DFT results

| crystal | symmetry | method | film's extinction coefficient k at 365 nm | film's refractive index n at 365 nm |
|---|---|---|---|---|
| Ca2LaN | R-3m | r2SCAN, with independent particles | 1.15 | 1.93 |
| Cd6SbO8 | Fm-3m | r2SCAN, with independent particles | 0.07 | 2.11 |
| M′-NdTaO4 | - | r2SCAN with the gap of HSE06, with independent particles | 0.00 | 2.14 |
| Pa2Co6B | Fm-3m | r2SCAN, with independent particles | 3.97 | 4.36 |